DFT results

We ran r²SCAN on Pt2MoV in No. 65 and found that its density of states at the Fermi level is 0.77 per eV per atom.
When MnK2CsH6 in No. 139 is calculated with r²SCAN, the NN Mn–H separation is 1.65 Å, the NN K–H separation is 2.65 Å and the NN Cs–H separation is 2.97 Å.
We ran HSE06 on NaLiCO3 (lithium sodium carbonate) in No. 1 and found that its theoretical band gap Eg is 6.65 eV.
When Bi3YTe6 in No. 11 is calculated with r²SCAN+rVV10, the energy above the hull (EAH) is 45 meV atom⁻¹, the crystal binding energy relative to isolated atoms is 3.28 eV/atom, the crystallographic density Dx is 7.13 g cm⁻³ and the energy of formation including the spin-orbit interaction is -0.518 eV/atom.